Simulation summary

## ZrVAs2Cl2, freestanding sheet
LDA results
density of states N(E) averaged over approximately E_F ± 0.2 eV: 0.685 states/eV per atom

## Li2PbSn (P4/mmm), -3% uniaxial strain along [110]
vdW-DF-cx results
remark: doubtful: the k-mesh, or the interpolation on it, may be too coarse
density of states N(E) averaged over approximately E_F ± 0.2 eV: 0.383 states/eV per atom
average electron speed at the Fermi level: 9.703 10⁵ m/s

## orthorhombic In3Sb (Pmm2)
LDA results
density of states N(E) averaged over approximately E_F ± 0.2 eV: 0.428 states/eV per atom
average electron speed at the Fermi level: 8.885 10⁵ m/s

## cubic CoAl3 (Pm-3m), [111] axis strained uniaxially by -2.4%
WC results
density of states N(E) averaged over approximately E_F ± 0.2 eV: 0.371 states/eV per atom

## hexagonal ReSeTe (P6_3mc)
GGA-PBE results
density of states N(E) averaged over approximately E_F ± 0.2 eV: 0.810 states/eV per atom

## hexagonal close-packed Ir
optB88-vdW results
density of states N(E) averaged over approximately E_F ± 0.2 eV: 1.259 states/eV per atom

## monoclinic IrCo2Pt (C2/m), biaxially strained by -1% in the (001) plane
GGA-PBE results
density of states N(E) averaged over approximately E_F ± 0.2 eV: 1.195 states/eV per atom
average electron speed at the Fermi level: 3.242 10⁵ m/s
spin polarisation near the Fermi level: -31.59 %
maximum spin magnetic moment on a single atom: 1.830 Bohr magnetons

## orthorhombic ZrTi2N3 (Immm), biaxially strained by -0.5% in the (010) plane
GGA-PBE results
density of states N(E) averaged over approximately E_F ± 0.2 eV: 0.424 states/eV per atom
E_strain: 1.021 meV atom⁻¹
avg. in-plane stress (+ = tension): -3.053 GPa

## hexagonal NiPtAu2 (P-6m2), constrained to the PdPtAu2 lattice
LDA results
density of states N(E) averaged over approximately E_F ± 0.2 eV: 1.006 states/eV per atom
average electron speed at the Fermi level: 3.448 10⁵ m/s
spin polarisation near the Fermi level: -46.91 %
maximum spin magnetic moment on a single atom: 0.348 Bohr magnetons

## monoclinic Ag3Zn3Sn2 (Pm), biaxially strained by -0.5% in the (010) plane
GGA-PBEsol results
density of states N(E) averaged over approximately E_F ± 0.2 eV: 0.295 states/eV per atom
E_strain: 0.349 meV atom⁻¹
avg. in-plane stress (+ = tension): -0.384 GPa

## tetragonal RuCoAl2 (P4/mmm), at 9 GPa
GGA-PBE results
density of states N(E) averaged over approximately E_F ± 0.2 eV: 0.532 states/eV per atom
average electron speed at the Fermi level: 4.083 10⁵ m/s

## cubic AuMn (Pm-3m)
MS2 results
remark: not the ground state
density of states N(E) averaged over approximately E_F ± 0.2 eV: 0.452 states/eV per atom
average electron speed at the Fermi level: 8.372 10⁵ m/s
spin polarisation near the Fermi level: -33.51 %
maximum spin magnetic moment on a single atom: 3.968 Bohr magnetons
experiment: AuMn (CsCl type, tetragonally distorted at room temperature, P4/mmm): ordered moment = 4.6 μB (for Mn, extrapolated to 0 K)

## orthorhombic ordered Ta0.75Nb0.25C (Pmmm)
GGA-PBEsol results
remark: doubtful
density of states N(E) averaged over approximately E_F ± 0.2 eV: 0.307 states/eV per atom

## trigonal TaMoSe3Te (P3m1)
rev-vdW-DF2 results
density of states N(E) averaged over approximately E_F ± 0.2 eV: 0.598 states/eV per atom

## CsMoF3 (Pm-3m)
LAK results
density of states N(E) averaged over approximately E_F ± 0.2 eV: 1.081 states/eV per atom

## tetragonal Ba2BiNbO6 (P4/mmm)
r²SCAN results
density of states N(E) averaged over approximately E_F ± 0.2 eV: 0.125 states/eV per atom

## monoclinic ordered Hf0.5Ti0.5NbC2 (C2/m), biaxially strained by -1.2% in the (001) plane
GGA-PBEsol results
density of states N(E) averaged over approximately E_F ± 0.2 eV: 0.309 states/eV per atom
E_strain: 6.963 meV atom⁻¹
avg. in-plane stress (+ = tension): -8.189 GPa

## Zr2VRu3Si3 (Amm2), -3% uniaxial strain along [100]
GGA-PBEsol results
density of states N(E) averaged over approximately E_F ± 0.2 eV: 0.744 states/eV per atom
spin polarisation near the Fermi level: 3.17 %
E_strain: 6.354 meV atom⁻¹
tension-positive uniaxial stress: -4.422 GPa

## MnAs (Pnma)
LDA results
density of states N(E) averaged over approximately E_F ± 0.2 eV: 0.544 states/eV per atom
spin polarisation near the Fermi level: -50.78 %
maximum spin magnetic moment on a single atom: 1.510 Bohr magnetons
experiment: MnAs (NiAs type, P63/mmc): ordered moment = 3.5 μB (powder, for Mn, 130 K, magnetic form factor extrapolated to zero scattering vector, neutron diffraction)

## Sr2HfRuO6 (I4/m), +1.6% uniaxial strain along [100]
RPBE results
density of states N(E) averaged over approximately E_F ± 0.2 eV: 0.292 states/eV per atom
spin polarisation near the Fermi level: -99.38 %
maximum spin magnetic moment on a single atom: 1.376 Bohr magnetons
E_strain: 2.003 meV atom⁻¹
tension-positive uniaxial stress: 3.009 GPa

## cubic VCo3N (Pm-3m), (001) biaxial strain, ε_∥ = +1.5%, ε_⊥ = 0
GGA-PBEsol results
density of states N(E) averaged over approximately E_F ± 0.2 eV: 1.142 states/eV per atom
spin polarisation near the Fermi level: 36.21 %
maximum spin magnetic moment on a single atom: 1.308 Bohr magnetons

## hexagonal AgInSn2 (P-6m2)
r2SCAN+rVV10 results
remark: doubtful
density of states N(E) averaged over approximately E_F ± 0.2 eV: 0.411 states/eV per atom

## tetragonal HfWO4 (P4/mmm)
GGA-PBE results
density of states N(E) averaged over approximately E_F ± 0.2 eV: 0.693 states/eV per atom

## MnFeCo3Ni3 (R-3m), +1.6% biaxial strain in the (0001) plane
GGA-PBE results
density of states N(E) averaged over approximately E_F ± 0.2 eV: 1.163 states/eV per atom
spin polarisation near the Fermi level: -19.85 %
maximum spin magnetic moment on a single atom: 2.783 Bohr magnetons

## orthorhombic LiPt4Au2Cd (Pmmm), biaxially strained by +2.4% in the (001) plane
WC results
density of states N(E) averaged over approximately E_F ± 0.2 eV: 0.511 states/eV per atom

## WTiSi2 (Pmm2), +2% biaxial strain in the (001) plane
WC results
density of states N(E) averaged over approximately E_F ± 0.2 eV: 0.411 states/eV per atom
average electron speed at the Fermi level: 5.968 10⁵ m/s

## MgCu2-type BaPt2
GGA-PBE results
density of states N(E) averaged over approximately E_F ± 0.2 eV: 0.551 states/eV per atom
modulus of rigidity (Hill average): 38.19 GPa
polycrystalline Young's modulus (Hill): 102.0 GPa
elastic stiffness constant C11: 144.3 GPa
elastic stiffness constant C12: 82.16 GPa
elastic stiffness constant C44: 43.85 GPa

## Au4PbSiP4 (Amm2)
GGA-PBE results
density of states N(E) averaged over approximately E_F ± 0.2 eV: 0.269 states/eV per atom

## fluorite-type ScH2, biaxially strained by +1% in the (001) plane
TPSS results
density of states N(E) averaged over approximately E_F ± 0.2 eV: 0.234 states/eV per atom
average electron speed at the Fermi level: 5.696 10⁵ m/s

## Pt4GeSi3 (Pm), +0.8% uniaxial strain along [010]
GGA-PBE results
density of states N(E) averaged over approximately E_F ± 0.2 eV: 0.245 states/eV per atom
E_strain: 0.403 meV atom⁻¹
tension-positive uniaxial stress: 0.982 GPa

## orthorhombic ZrPdSi2 (Pmc2_1), constrained to the TiPdSi2 lattice
GGA-PBE results
density of states N(E) averaged over approximately E_F ± 0.2 eV: 0.346 states/eV per atom

## cubic MgYAuCd (F-43m)
PW91 results
density of states N(E) averaged over approximately E_F ± 0.2 eV: 0.514 states/eV per atom
average electron speed at the Fermi level: 6.386 10⁵ m/s